First-principles data

r2SCAN+rVV10 predicts that Hf<sub>2</sub>SnV<sub>2</sub>S<sub>10</sub> [P-3m1, #164] (using the Hf<sub>2</sub>SnV<sub>2</sub>Se<sub>10</sub> cell parameters) has a density of states within about 0.4 eV of the Fermi level of 0.357 states/eV per atom, a spin polarisation near the Fermi level of 86.13 % and a largest spin moment on one atom of 1.428 μB.
WC gives Fe<sub>5</sub>Co<sub>3</sub>B<sub>8</sub> [Cm, #8] a net magnetic moment of 0.37 μB per atom.
r2SCAN+rVV10 predicts that SrBi<sub>2</sub>S<sub>4</sub> [R3m, #160] has a calculated band gap of 0.00 eV.
DFT (PBEsol) predicts that RuAl<sub>4</sub>Ni<sub>5</sub> [P3m1, #156] has a volume of 12.6 Å³ per atom.